According to transition-state theory on HSE06-D3(BJ)//r²SCAN+rVV10, the etch step CH2F2(g) → CH2F (on 1 Si) + F (on 1 Si) (CH2F2 breaking its C-F bond) on bare Si(100), with buckled dimers (p(2×2)) (1.18 nm² cell) (remark: not checked against measurements) has a log10 of the rate of crossing the barrier in s⁻¹ (from the gas at 1 Torr, per free site, 25 °C) of -0.6, a log10 of the rate of crossing the barrier in s⁻¹ (from the gas at 1 Torr, per free site, 250 °C) of 0.5, a log10 of the rate of crossing the barrier in s⁻¹ (from the gas at 1 Torr, per free site, 600 °C) of 1.4, a log10 of the rate constant of crossing the barrier in s⁻¹ (from the adsorbed state, 25 °C) of 6.9 and a log10 of the rate constant of crossing the barrier in s⁻¹ (from the adsorbed state, 250 °C) of 9.2.